Q: What does PBEsol give for the NaCl-type InP (001) surface (d_slab = 8.2 Å)?
A: The mean distance to the closest neighbouring atom is 2.692 Å, the separation of the film's two opposite outermost atomic planes is 5.574 Å and the smallest interatomic separation is 2.652 Å.

Task: estimate the PBE result for the (100) surface of KLaTi2O6 in I-42m (11.1 Å film).
Answer: mean distance to the closest neighbouring atom 2.007 Å, separation of the film's two opposite outermost atomic planes 10.39 Å and smallest interatomic separation 1.785 Å

Q: What does PBEsol give for a two-dimensional structure of Hf2Sn2Se4Te3S?
A: The mean distance to the closest neighbouring atom is 2.682 Å, the thickness excluding van der Waals radii is 3.397 Å, the lattice parameter a is 7.490 Å, the unit-cell parameter b is 13.70 Å and the average distance between Sn and its 6 nearest neighbours is 2.813 Å.

Q: What does r²SCAN give for the GaAl4As3Sb2 (11-20) surface in #160 (d_slab = 8.3 Å)?
A: The mean distance to the closest neighbouring atom is 2.482 Å, the separation of the film's two opposite outermost atomic planes is 7.244 Å and the smallest interatomic separation is 2.422 Å.

Task: estimate the PBE result for a (111)-oriented slab of Ag3In (about 10 Å thick, with lithium in place of the outermost silver).
Answer: mean distance to the closest neighbouring atom 2.860 Å, thickness excluding van der Waals radii 7.199 Å and distance from a substituted site to the nearest host atom in the film 2.843 Å

Task: estimate the PBEsol result for the vacancy-ordered double perovskite Rb2TiCl6 (111) surface (d_slab = 17.1 Å).
Answer: mean distance to the closest neighbouring atom 2.583 Å, separation of the film's two opposite outermost atomic planes 14.21 Å and smallest interatomic separation 2.325 Å

Task: estimate the PBEsol result for the LiAu3 (111) surface in #221 (d_slab = 9.2 Å).
Answer: mean distance to the closest neighbouring atom 2.797 Å, separation of the film's two opposite outermost atomic planes 7.303 Å and smallest interatomic separation 2.774 Å

Q: What does PBEsol give for the AlN (10-10) surface (d_slab = 13.5 Å)?
A: The mean distance to the closest neighbouring atom is 1.856 Å, the separation of the film's two opposite outermost atomic planes is 11.64 Å and the smallest interatomic separation is 1.774 Å.

Task: estimate the PBEsol result for the (100) surface of TiNbGe2Si2 in C2 (8.5 Å film).
Answer: mean distance to the closest neighbouring atom 2.550 Å, separation of the film's two opposite outermost atomic planes 6.723 Å and smallest interatomic separation 2.475 Å

Task: estimate the PBEsol result for the In (10-10) surface in #194 (d_slab = 5.7 Å).
Answer: mean distance to the closest neighbouring atom 3.206 Å, separation of the film's two opposite outermost atomic planes 3.996 Å and smallest interatomic separation 3.197 Å

Q: What does PBEsol give for the Ti3Cr2N5 (100) surface in #12 (d_slab = 12.8 Å)?
A: The mean distance to the closest neighbouring atom is 1.959 Å, the separation of the film's two opposite outermost atomic planes is 11.67 Å and the smallest interatomic separation is 1.767 Å.

Task: estimate the PBEsol result for the Ta4N5 (001) surface in #87 (d_slab = 4.3 Å).
Answer: mean distance to the closest neighbouring atom 2.096 Å, separation of the film's two opposite outermost atomic planes 2.616 Å and smallest interatomic separation 2.082 Å

Task: estimate the PBEsol result for the NiAs-type IrSn (10-10) surface (d_slab = 13.8 Å).
Answer: mean distance to the closest neighbouring atom 2.654 Å, separation of the film's two opposite outermost atomic planes 12.02 Å and smallest interatomic separation 2.613 Å

Q: What does r2SCAN+D3(BJ) give for a two-dimensional structure of W2Mo3S3Se7 in #8 (number of layers: 1)?
A: The mean distance to the closest neighbouring atom is 2.466 Å, the thickness excluding van der Waals radii is 3.434 Å, the lattice parameter a is 3.263 Å and the unit-cell parameter b is 28.22 Å.

Task: estimate the PBEsol result for the ScAlO3 (11-20) surface in #161 (d_slab = 5.1 Å).
Answer: mean distance to the closest neighbouring atom 1.877 Å, separation of the film's two opposite outermost atomic planes 4.153 Å and smallest interatomic separation 1.785 Å

Task: estimate the PBE result for the SiO2 (010) surface in #33 (d_slab = 7.1 Å).
Answer: mean distance to the closest neighbouring atom 1.590 Å, separation of the film's two opposite outermost atomic planes 6.187 Å and smallest interatomic separation 1.527 Å

Task: estimate the PBEsol result for the BaSrF2I2 (11-20) surface in #166 (d_slab = 4.3 Å).
Answer: mean distance to the closest neighbouring atom 2.810 Å, separation of the film's two opposite outermost atomic planes 2.499 Å and smallest interatomic separation 2.322 Å

Q: What does LDA give for the HfZrN2 (11-20) surface in #187 (d_slab = 9.4 Å)?
A: The mean distance to the closest neighbouring atom is 2.159 Å, the separation of the film's two opposite outermost atomic planes is 7.801 Å and the smallest interatomic separation is 2.058 Å.

Task: estimate the r2SCAN+D3(BJ) result for a two-dimensional structure of NbW3S4Se4 in #8 (number of layers: 1).
Answer: mean distance to the closest neighbouring atom 2.451 Å, thickness excluding van der Waals radii 3.434 Å, lattice parameter a 6.583 Å and unit-cell parameter b 11.37 Å

Q: What does PBEsol give for the (11-20) surface of TiAl in P-6m2 (5.7 Å film)?
A: The mean distance to the closest neighbouring atom is 2.687 Å, the separation of the film's two opposite outermost atomic planes is 4.148 Å and the smallest interatomic separation is 2.651 Å.

Task: estimate the r²SCAN result for the CaMg2Sb2 (10-11) surface in #164 (d_slab = 7.1 Å).
Answer: mean distance to the closest neighbouring atom 2.815 Å, separation of the film's two opposite outermost atomic planes 6.649 Å and smallest interatomic separation 2.705 Å

Q: What does PBE give for the CrVO4-III (110) surface (d_slab = 4.6 Å)?
A: The mean distance to the closest neighbouring atom is 1.803 Å, the separation of the film's two opposite outermost atomic planes is 2.174 Å and the smallest interatomic separation is 1.725 Å.

Q: What does PBEsol give for the LiCu2F5 (001) surface in #63 (d_slab = 14.6 Å)?
A: The mean distance to the closest neighbouring atom is 1.899 Å, the separation of the film's two opposite outermost atomic planes is 12.84 Å and the smallest interatomic separation is 1.797 Å.

Q: What does PBE give for the Ni3Fe (100) surface in #139 (d_slab = 5.3 Å)?
A: The mean distance to the closest neighbouring atom is 2.463 Å, the separation of the film's two opposite outermost atomic planes is 3.519 Å and the smallest interatomic separation is 2.458 Å.

Q: What does PBE+D3(BJ) give for a two-dimensional structure of Cd2ZnCl6 in #12 (2-layer stack)?
A: The mean distance to the closest neighbouring atom is 2.524 Å, the thickness excluding van der Waals radii is 8.756 Å and the mean spacing of neighbouring layers is 5.896 Å.

Task: estimate the PBEsol result for the β-LiPb (110) surface (d_slab = 14.9 Å).
Answer: mean distance to the closest neighbouring atom 3.029 Å, separation of the film's two opposite outermost atomic planes 12.67 Å and smallest interatomic separation 2.997 Å

Task: estimate the PBEsol result for the TiTa2 (0001) surface in #164 (d_slab = 5.7 Å).
Answer: mean distance to the closest neighbouring atom 2.679 Å, separation of the film's two opposite outermost atomic planes 3.938 Å and smallest interatomic separation 2.660 Å

Task: estimate the PBE result for the GaAl4Sb5 (11-20) surface in #160 (d_slab = 6.6 Å).
Answer: mean distance to the closest neighbouring atom 2.690 Å, separation of the film's two opposite outermost atomic planes 4.936 Å and smallest interatomic separation 2.676 Å

Task: estimate the PBEsol result for the L10 PdNi (110) surface (d_slab = 5.6 Å).
Answer: mean distance to the closest neighbouring atom 2.538 Å, separation of the film's two opposite outermost atomic planes 3.817 Å and smallest interatomic separation 2.491 Å

Task: estimate the PBE result for the (010) surface of Ta5NbC6 in C2/m (4.8 Å film).
Answer: mean distance to the closest neighbouring atom 2.182 Å, separation of the film's two opposite outermost atomic planes 3.195 Å and smallest interatomic separation 2.123 Å

Q: What does PBEsol give for a (111)-oriented slab of Ni (about 10 Å thick, with gold in place of the outermost nickel)?
A: The mean distance to the closest neighbouring atom is 2.440 Å and the thickness excluding van der Waals radii is 8.885 Å.

Q: What does PBE+D3(BJ) give for a two-dimensional structure of MoReS4 in #59 (number of layers: 1)?
A: The mean distance to the closest neighbouring atom is 2.391 Å, the thickness excluding van der Waals radii is 3.304 Å, the lattice parameter a is 3.101 Å and the unit-cell parameter b is 5.493 Å.